## titanium iron arsenide Ti₄Fe₂As₃, thin film exposing the (010) face, approximately 11 Å in thickness, {10-10}-oriented in the parent hexagonal frame, niobium in place of the outermost titanium
PBEsol results
mean distance to the nearest neighbour: 2.460 Å
height between the outermost atoms: 9.760 Å
distance from a replaced site to the nearest atom of the rest of the film: 2.662 Å

## Zr2MoGe2 [P4/mbm], (101) surface, 9.9 Å film
MACE-MPA-0 (machine-learned potential) results
surface energy: 1.94 J/m²

## orthorhombic Ti₂Pt₃Ni₃ intermetallic [Pmmm]
PBEsol results
density of states within about 0.4 eV of the Fermi level: 0.563 states/eV per atom

## Sc4GaC2Bi [P-6m2]
PBEsol results
lowest optical phonon at the zone centre (negative if imaginary): 51.79 cm⁻¹

## monoclinic iron silicide Fe₃Si₄ [C2/m]
HSE06 results
remark: doubtful: it includes the strain energy of another functional's geometry
formation energy: 0.09 eV per atom

## monoclinic lead tin selenide PbSnSe₂ [P2₁/m]
PBE0 results
computed band gap: 1.57 eV

## hexagonal Ti₃Ni₃GeSi₂ [P6̄2m], (101̄0)-oriented surface, 21.0 Å thin film
vdW-DF2 results
remark: doubtful: it includes the strain energy of another functional's geometry
surface energy: 2.08 J/m²

## Hf₂ZrS₄Se₂, Sc dopant on a Zr site in a sheet, 1 in every 4 substituted
SevenNet-l3i5 (machine-learned potential) results
substitution energy: 0.03 eV

## monoclinic manganese nickel sulfide MnNiS₄ [C2/m], two-dimensional (2D) nanosheet, 2 monolayers
r2SCAN results
net magnetic moment: 0.49 μB per atom

## tetragonal Pt₂Ni₅ intermetallic [I4/mmm], (001)-oriented surface, 12.0 Å thin film
PBEsol results
work function: 5.69 eV

## monoclinic barium vanadium sulfide Ba₂VS₄ [P2₁/m]
r2SCAN results
net magnetic moment: 0.14 μB per atom

## rhombohedral Nb₂CSb [R3̄m], Sn dopant on a Sb site, 1 in every 13 substituted
PBEsol results
remark: doubtful
substitution energy: 0.02 eV

## MnZnF4 [P21/c], (010) surface, 4.8 Å film
r2SCAN results
remark: not the ground state
electron affinity: 3.86 eV

## rhombohedral lanthanum zinc platinum oxide La₂ZnPtO₆ [R3̄], (112̄0)-oriented surface, 11.4 Å thin film
vdW-DF3-opt1 results
electron affinity: 4.87 eV

## HfSnPtSe6, V substituting for Sn in a sheet, 1 in 4
r2SCAN results
work function: 5.87 eV

## FeSb2F8 [C2/m]
PBEsol+DMFT results
largest lasting moment of a d shell in the paramagnet: 3.925 μB
largest instantaneous moment of a d shell: 3.934 μB